Simulation summary

Crystal & System & Theory & Remark & ³⁵Cl principal hyperfine coupling constant of smallest magnitude [MHz] & Intermediate-magnitude principal value of the ³⁵Cl hyperfine tensor [MHz] & Chlorine-35 hyperfine interaction principal value of greatest magnitude [MHz] \\
\hline
cubic diamond (C) & point defect $\mathrm{Cl_{C}}$, charge -2, spin 1/2, about Cs symmetry, nucleus: Cl with 3 C at 1.73 to 2.06 Å, part of the defect, 2.06 Å from the atom with the most spin & hybrid DFT (HSE06) & the isotropic part lacks core polarization; in a test radical the isotropic part was over 25% off the all-electron value & 243 & 243 & 353 \\